Simulation summary

r2SCAN on r2SCAN+rVV10 geometries predicts that an unsupported (001) nanosheet comprising 8 cationic layers of t-Hf0.5Zr0.5O2 (P42/nmc) (indexed on a 3.6 × 3.6 × 5.2 Å cell, Hf and Zr in alternate planes, with 2 H2O taken up on each face per 26 Å² cell) (remark: not checked against measurements; it may have no barrier to the lower form; only metastable) has an energy with respect to the bulk monoclinic (P21/c) phase and isolated H2O at 0 K of 109.6 meV per cation.